Simulation summary

transition-state theory on rev-vdW-DF2//r2SCAN+rVV10 (no better than guessing on published processes) predicts that the initial uptake of HfCl4 after the inhibitor tris(dimethylamino)(methyl)silane (100 Pa; a layer with a one-molecule gap in each cell wherever it stays) on clean W(110) vs. amorphous SiO2 with 4.1 OH/nm² (at 10 Pa precursor) (remark: this method missed its lab check on sticking probabilities; first steps on ideal surfaces, not a film's selectivity; one patch of a glass that a learned potential made; the slab has a lower form; this approach missed its lab check on selectivity; uptake on SiO2 may be too high; uptake on W(110) may be too high) has a log10 of the uptake selectivity for W(110) over SiO2 (ratio of rates) at 150 °C of 0.0, a log10 of the uptake selectivity for W(110) over SiO2 (ratio of rates) at 250 °C of 0.0 and a log10 of the uptake selectivity for W(110) over SiO2 (ratio of rates) at 350 °C of 0.3.